Computed values

| formula | case | theory | remark | result |
|---|---|---|---|---|
| interface of In0.375Al0.25Ga0.375As0.1875Sb0.8125 with InAlAs (In content 50%) on a (001) InAs0.625P0.375 substrate | - | HSE06 with spin–orbit coupling | - | CBM of In0.5Al0.5As relative to In0.375Al0.25Ga0.375As0.1875Sb0.8125 -0.289 eV; VBM of In0.375Al0.25Ga0.375As0.1875Sb0.8125 relative to In0.5Al0.5As 0.785 eV; calculated bandgap of In0.375Al0.25Ga0.375As0.1875Sb0.8125 0.692 eV; calculated bandgap of In0.5Al0.5As 1.188 eV |
| Ta3N5(001)/RbTmO2(10-14) interface | - | r2SCAN+rVV10 | - | work per unit area to separate the interface into two free surfaces 1.44 J/m²; smallest cross-interface atomic separation 1.99 Å; interface dipole Δ 3.04 eV |
| Ag2BaSnS4(001)/ScAlN2(110) [wurtzite (10-10)] interface | - | r2SCAN+rVV10 | - | work per unit area to separate the interface into two free surfaces 0.95 J/m²; smallest cross-interface atomic separation 2.13 Å; interface dipole Δ 0.97 eV |
| tetragonal ZrO2(100)/Y2O3(110) interface | - | r2SCAN+rVV10 | - | work per unit area to separate the interface into two free surfaces 3.12 J/m²; smallest cross-interface atomic separation 2.10 Å; interface dipole Δ 1.14 eV |
| Ag(111) on VSi2(0001) | - | r2SCAN+rVV10 | - | reversible work per unit area to separate the interface into two free surfaces 2.00 J/m²; work of adhesion (limited to the metal's work of cohesion) 2.00 J/m²; equilibrium wetting angle θ_eq 52 deg; interfacial distance 2.29 Å |
| XeF4(11-1) on a MgWO4(11-1) substrate | - | r2SCAN+rVV10 with HSE06 band edges | - | VBM of XeF4 relative to MgWO4 -1.48 eV; CBM of XeF4 relative to MgWO4 -1.64 eV |
| I-42d AgAlS2(103) on I-42d AgGaS2(103), fit 4 | - | HSE06 hybrid DFT | not checked against measurements | VBM of AgAlS2 relative to AgGaS2 -0.33 eV; CBM of AgAlS2 relative to AgGaS2 0.58 eV |
| HfO2(010) [Pbca]/HfN(100) interface | - | r2SCAN+rVV10 | this method missed its lab check | static dielectric constant ε_⊥ of the film perpendicular to its plane 22.6 |
| YPt2 on 4H-SiC(000-1) | - | r2SCAN with HSE06 band edges | this method failed its lab check | n-SBH 1.17 eV; p-SBH 1.97 eV |
| Cd(10-11)/ZnTe(110) interface | - | r2SCAN+rVV10 | - | smallest cross-interface atomic separation 2.67 Å; interface dipole Δ -0.44 eV |
| film of NdZn(110) on CuAlTe2(110) | - | r2SCAN+rVV10 with HSE06 band edges | this method failed a lab check: a barrier's change between two metals on one substrate; 4f levels left out | n-SBH 0.98 eV; p-SBH 1.13 eV |
| Sr2Ge(001)/WO3(001) interface | - | r2SCAN+rVV10 | - | work per unit area to separate the interface into two free surfaces 1.96 J/m²; smallest cross-interface atomic separation 1.92 Å; interface dipole Δ -3.77 eV |
| amorphous HfO2–crystalline Ru3Hf interface | - | r2SCAN with HSE06 band edges | a learned potential made the glass; doubtful | p-SBH 3.755 eV |
| GaSe on MoSSe | - | r2SCAN+rVV10 | - | binding energy per unit area 14.53 meV/Å²; interlayer distance 3.576 Å; interface dipole Δ -0.028 eV |
| TiC(100)/La2SiO5(010) interface | - | r2SCAN+rVV10 | - | smallest cross-interface atomic separation 1.96 Å; interface dipole Δ 1.37 eV |
| interface between amorphous Sc2O3 and Si3Ge | - | r2SCAN with hybrid band edges | a learned potential made the glass; this method failed its lab check | conduction-band offset ΔE_c (Sc2O3 relative to Si3Ge) 1.84 eV; valence-band offset ΔE_v (hole barrier) 3.022 eV |
| PtTeS/MoSe2 heterobilayer | - | HSE06 with r2SCAN's spin-orbit shift | - | calculated bandgap of MoSe2 1.795 eV; calculated bandgap of PtTeS 1.230 eV |
| Al(111)/RuAl(111) interface | - | r2SCAN+rVV10 | - | work per unit area to separate the interface into two free surfaces 5.21 J/m²; smallest cross-interface atomic separation 2.39 Å; contact potential difference -0.41 eV |
| Mo(100)/ferroelectric orthorhombic ZrO2(100) interface | - | r2SCAN+rVV10 | this method failed a lab check: work of separation | work per unit area to separate the interface into two free surfaces 2.44 J/m² |
| interface of β-(Al0.125Ga0.875)2O3 with β-(Al0.625Ga0.375)2O3 on a (010) β-Al1.5Ga0.5O3 substrate | - | a dielectric-dependent hybrid with spin–orbit coupling | this method failed a lab check: barrier for holes | VBM of β-(Al0.125Ga0.875)2O3 relative to β-(Al0.625Ga0.375)2O3 0.135 eV |
| NbPtSi on InAlP2(001) | - | r2SCAN with HSE06 band edges | this method failed its lab check | n-SBH 1.29 eV; p-SBH 0.94 eV |
| CoGa(110)/La2SiO5(100) interface | - | r2SCAN+rVV10 | - | smallest cross-interface atomic separation 1.96 Å; interface dipole Δ 2.35 eV |
| carbon replacing silicon at the interface between NiSi2(001) and Si(001) | 1.69×10¹⁴ cm⁻² | r2SCAN meta-GGA | another sort of site lies lower; an idealized interface; this method failed its lab check | interface segregation energy E_seg with respect to bulk Si -0.02 eV; impurity segregation energy (interface minus bulk NiSi2) -2.41 eV; site energy inside NiSi2 with respect to that inside Si 2.39 eV; electron Schottky barrier height shift, doped minus undoped 0.14 eV |
| CaAg(010)/Ag2BaSnSe4(010) interface | - | r2SCAN+rVV10 | this method failed a lab check: work of separation | work per unit area to separate the interface into two free surfaces 1.19 J/m² |